First-principles data

compound, space group, system, method, remark, result
"free-standing Hf0.5Zr0.5O2 slab (parent phase: polar orthorhombic Pca21, orientation: (011), cation layers: 12)", -, "c as the polar axis, Hf and Zr alternating plane by plane, 37 Å² slab cell with 1 × (F replacing O on its negative face plus F⁻ added on its positive face)", r²SCAN+rVV10, not checked against measurements, "cation interlayer distance d_7,8, counted from the positive polar face 1.770 Å; cation interlayer distance d_8,9, counted from the positive polar face 1.809 Å; cation interlayer distance d_9,10, counted from the positive polar face 1.755 Å; cation interlayer distance d_10,11, counted from the positive polar face 1.869 Å; cation interlayer distance d_11,12, counted from the positive polar face 1.611 Å"
Ta(111)/w-AlN(0001)/Ta(111) capacitor in short circuit, -, "8 cation layers thick, bcc Ta strained to match the film, abrupt interfaces, single domain", r²SCAN+rVV10, not checked against measurements; an electrode reconstructed, zero-field OOP polarization of the mid-film geometry (layered-hexagonal ref.) 135.5 μC cm⁻²; electric displacement at the centre of the film 135.7 μC cm⁻²; out-of-plane strain ε33 at the film's midplane (reference: bulk at the same in-plane lattice) 0.0 %
"the aqueous oxidation of the Si-Ge bond of SiH-Ge at a corner of a ten-atom cage cut from silicon and capped with H, as on a (111) face, with Si elsewhere (a cluster model of SiGe) by HO2⁻", -, "3 further explicit waters, etchant at 1 mol/L, multistep oxidation", LC-ωPBE-D3(BJ)/SMD//B3LYP-D4, this method missed its lab check; ωB97M-V's barriers for Ge and SiGe are far above those from measured etch rates, maximum Gibbs energy rise from the reactants or any minimum to a later transition state at 25 °C 97.9 kJ mol⁻¹; decadic logarithm of the Eyring–Polanyi rate per bond in s⁻¹ at 25 °C with etchant at 1 mol dm⁻³ -4.4
CH2CHC* → CHCHC* + H* on the Ni/Si-terminated NiSi(010) surface (lattice parameters b < a < c), -, -, optB88-vdW//rev-vdW-DF2, not checked against measurements, reaction energy with each species adsorbed separately 0.18 eV
monoclinic InGaZnO4, "P2/m, monoclinic", "W(In) center, row-ordered Ga/Zn, charge state +3, at the In site coordinated by 6 O (2.15–2.21 Å)", r²SCAN, -, average partial charge from Bader analysis of 3 oxygen atoms 1.9 Å away from the defect center -1.19 e; average partial charge from Bader analysis of 3 oxygen atoms 2.0 Å away from the defect center -1.26 e; average partial charge from Bader analysis of 2 indium atoms 3.3 Å away from the defect center 1.95 e; average partial charge from Bader analysis of 3 indium atoms 3.4 Å away from the defect center 1.94 e; average partial charge from Bader analysis of 2 oxygen atoms 3.4 Å away from the defect center -1.29 e; atoms-in-molecules (AIM) charge of one indium atom 3.5 Å from the defect's center 1.95 e
a-InGaZnO (In:Ga:Zn = 4:1:1), -, "O atom (neighbours Zn at 1.92 Å (which has 5 O), In at 2.00 Å (5 O), In at 2.06 Å (6 O)), melt-quench model no. 2, without defects, 1 eV smearing, energy calibration from the experimental ZnO peak position", r²SCAN with half a core hole, not checked against measurements; a learned potential made the glass, O K-edge XAS peak cross-section (1st of 2 peaks) 1.08 Mb; O K-edge absorption cross section at the 2nd of 2 peaks 0.62 Mb
alpha-AlF3, "R-3c, rhombohedral", Cl(i) center, DD-RSH-CAM, a lower state may be missing; the host's gap may be too wide; the guest may have taken a host atom's site; this method missed its lab check, transition level ε(0/1-) measured from the VBM 9.05 eV; transition level ε(0/1-) measured down from the CBM 6.47 eV
a-SiO2 slab with 4.1 surface OH per nm², -, "reaction O-H* + SiPh(OMe)3 → O-SiPh(OMe)2* + MeOH (SiPh(OMe)3 = trimethoxy(phenyl)silane), 1.45 nm² periodic slab, gas held at 10 Pa", transition-state theory on rev-vdW-DF2//r²SCAN+rVV10, this method missed its lab check on sticking probabilities; one patch of a glass that a learned potential made; the slab has a lower form, kB T² d ln k/dT for the reaction from the adsorbed state at 250 °C 1.27 eV; decadic logarithm of the rate coefficient in s⁻¹ for reaction out of the adsorbed state at 250 °C -1.4; log10(k_−1/s⁻¹) for the reverse step at 250 °C -1.0; log10 of the reaction probability per impingement at T = 250 °C -9.2